Computed values

Au₂Al₂SeS₃ (space group P1, No. 1); rMS-RPBEl; CBM effective mass: 0.27 m0
PbCd₂SeTe₂ (space group Cm, No. 8), -0.75% [010] uniaxial strain; DFT (LDA); strain energy: 0.219 meV atom⁻¹; applied uniaxial stress (σ > 0 for tension): -0.236 GPa